LDA gives TiVN in P3m1 a DOS within ~0.4 eV of E<sub>F</sub> of 0.582 states/eV per atom.
N12 gives Ag<sub>Bi</sub> in Pt<sub>5</sub>GaBi in No. 123 (1/4 substitution) a DOS within ~0.4 eV of E<sub>F</sub> of 0.550 states/eV per atom.
r2SCAN+SOC predicts that Hf<sub>5</sub>Zr<sub>2</sub>N<sub>7</sub> in No. 139 has a DOS within ~0.4 eV of E<sub>F</sub> of 0.297 states/eV per atom.
PBEsol predicts that ordered AlTe<sub>0.5</sub>S<sub>0.5</sub> in No. 123 has a DOS within ~0.4 eV of E<sub>F</sub> of 0.352 states/eV per atom and a ΔH<sub>mix</sub> relative to AlTe (Fm-3m) and AlS (Fm-3m) of 108.8 meV per atom.
MS0 gives C<sub>B</sub><sup>0</sup> (next to 2 B and 1 C) in LuB<sub>2</sub>C in No. 55 (supercell size: 32 atoms) a DOS within ~0.4 eV of E<sub>F</sub> of 0.178 states/eV per atom.
HSE06 predicts that V<sub>Sr</sub><sup>0</sup> in cubic perovskite strontium ferrate(IV) in No. 221 (supercell size: 35 atoms) has a DOS within ~0.4 eV of E<sub>F</sub> of 0.107 states/eV per atom, a spin polarisation in the vicinity of the Fermi level of 49.00 %, a total magnetization of the cell of 26 μB and a largest atomic spin magnetic moment of 3.595 μB.
PBEsol gives Cd<sub>In</sub> in SrAu<sub>2</sub>In in No. 166 (1/8 substitution) a DOS within ~0.4 eV of E<sub>F</sub> of 0.453 states/eV per atom.
optB88-vdW gives V<sub>Ge</sub><sup>0</sup> (site 2 of 2) in Si<sub>2</sub>CGe in No. 35 (supercell size: 32 atoms) a DOS within ~0.4 eV of E<sub>F</sub> of 0.144 states/eV per atom.
SG4 predicts that Ge<sub>In</sub> in Au<sub>8</sub>Ag<sub>3</sub>In<sub>2</sub> in No. 65 (1/4 substitution) has a DOS within ~0.4 eV of E<sub>F</sub> of 0.308 states/eV per atom.
PBEsol predicts that V<sub>Co</sub><sup>0</sup> in Co<sub>2</sub>Pd<sub>3</sub> in No. 166 (supercell size: 35 atoms) has a DOS within ~0.4 eV of E<sub>F</sub> of 1.217 states/eV per atom, a spin polarisation in the vicinity of the Fermi level of -39.03 %, a total magnetization of the cell of 29.33 μB and a largest atomic spin magnetic moment of 1.959 μB.
LDA predicts that Bi substituting for Te in Cu2NiZnTe4 in I-42m (1 in 16) has a DOS within ~0.4 eV of E<sub>F</sub> of 0.698 states/eV per atom.
r2SCAN predicts that B<sub>i</sub><sup>0</sup> in TiMo<sub>2</sub>Al<sub>2</sub> in No. 127 (supercell size: 30 atoms) has a DOS within ~0.4 eV of E<sub>F</sub> of 0.448 states/eV per atom.
vdW-DF-C09 predicts that Ag<sub>Cu</sub> in Pd<sub>4</sub>Cu in No. 139 (1/5 substitution) has a DOS within ~0.4 eV of E<sub>F</sub> of 1.489 states/eV per atom.
PBEsol gives La<sub>2</sub>Cu<sub>3</sub>Si in No. 194 a DOS within ~0.4 eV of E<sub>F</sub> of 0.430 states/eV per atom, a Voigt–Reuss–Hill shear modulus of 48.20 GPa, a Young's modulus (Voigt–Reuss–Hill average) of 122.9 GPa, an elastic constant C<sub>11</sub> of 147.7 GPa, an elastic constant C<sub>12</sub> of 64.19 GPa and an elastic constant C<sub>13</sub> of 54.75 GPa.
r2SCAN+D3(BJ)-ATM predicts that Zr substituting for Al in PdAl2 in Fm-3m (1 in 16) has a DOS within ~0.4 eV of E<sub>F</sub> of 0.411 states/eV per atom.
HSE06 gives CoNi2Ga6 in P-3m1 a DOS within ~0.4 eV of E<sub>F</sub> of 0.367 states/eV per atom.
r2SCAN+rVV10+SOC predicts that a neutral Bi vacancy in Ba4BiTeO in P21/m (28-atom cell) has a DOS within ~0.4 eV of E<sub>F</sub> of 0.720 states/eV per atom.
PBEsol predicts that Pt<sub>Ni</sub> (site 2 of 5) in Rh<sub>3</sub>CoNi<sub>12</sub> in No. 123 (4.17% Pt-doped) has a DOS within ~0.4 eV of E<sub>F</sub> of 1.558 states/eV per atom, a spin polarisation in the vicinity of the Fermi level of -41.33 %, a total magnetization of the cell of 22.06 μB and a largest atomic spin magnetic moment of 1.817 μB.
HSE06 gives a neutral C vacancy (site 8 of 8) in W3Si5C8 in Pm (64-atom cell) a DOS within ~0.4 eV of E<sub>F</sub> of 0.231 states/eV per atom.
r2SCAN gives a neutral Mg vacancy in Mg2Pt5Au in Pbam (32-atom cell) a DOS within ~0.4 eV of E<sub>F</sub> of 0.751 states/eV per atom.
SOGGA gives C<sub>N</sub> in La<sub>2</sub>ZnN<sub>2</sub> in No. 139 (1/10 substitution) (remark: doubtful: the cells may differ in a second way, such as a distortion that only some of them made, so their differences needn't come from the stated change) a DOS within ~0.4 eV of E<sub>F</sub> of 0.301 states/eV per atom.
HSE06 gives O<sub>i</sub><sup>0</sup> in Ti<sub>3</sub>Sb in No. 139 (supercell size: 36 atoms) a DOS within ~0.4 eV of E<sub>F</sub> of 0.591 states/eV per atom, a spin polarisation in the vicinity of the Fermi level of 11.26 %, a total magnetization of the cell of 6.616 μB and a largest atomic spin magnetic moment of 1.117 μB.
r2SCAN gives a neutral C interstitial in IrPd3Ni4Si8 in Cm (32-atom cell) a DOS within ~0.4 eV of E<sub>F</sub> of 0.285 states/eV per atom.
HSE06 predicts that TaMo3Si2Ge6 in Pm has a DOS within ~0.4 eV of E<sub>F</sub> of 0.159 states/eV per atom.
HSE06 gives Vac<sub>V</sub><sup>0</sup> in VRh<sub>7</sub> in No. 225 (supercell size: 32 atoms) a DOS within ~0.4 eV of E<sub>F</sub> of 0.745 states/eV per atom.
r2SCAN gives V<sub>C</sub><sup>0</sup> in Si<sub>3</sub>C in No. 63 (supercell size: 32 atoms) a DOS within ~0.4 eV of E<sub>F</sub> of 0.124 states/eV per atom.
OFR2 gives TaV2W2Si10 in I4/mmm a DOS within ~0.4 eV of E<sub>F</sub> of 0.282 states/eV per atom.
vdW-DF2 gives In<sub>Ga</sub> (4-fold site) in Sr<sub>2</sub>Au<sub>4</sub>Ga<sub>3</sub>Ge in No. 21 (1/9 substitution) (remark: doubtful: it relaxed to a cell whose proportions differ from the given one's by over 8%) a DOS within ~0.4 eV of E<sub>F</sub> of 0.494 states/eV per atom.
BLYP gives Ni<sub>3</sub>Al<sub>3</sub>Ga in No. 166 a DOS within ~0.4 eV of E<sub>F</sub> of 0.429 states/eV per atom.
rVV10 gives Co substituting for Ni in NbNiTe5 in P21/m (1 in 4) a DOS within ~0.4 eV of E<sub>F</sub> of 0.449 states/eV per atom.
r2SCAN predicts that V<sub>F</sub><sup>0</sup> (next to 2 Ca) in Cs<sub>4</sub>CaF<sub>5</sub> in No. 87 (supercell size: 30 atoms) has a DOS within ~0.4 eV of E<sub>F</sub> of 0.218 states/eV per atom.
HSE06 predicts that Pb<sub>Sn</sub> (7-fold site) in Pt<sub>3</sub>Sn<sub>4</sub> in No. 166 (6.25% Pb-doped) has a DOS within ~0.4 eV of E<sub>F</sub> of 0.276 states/eV per atom.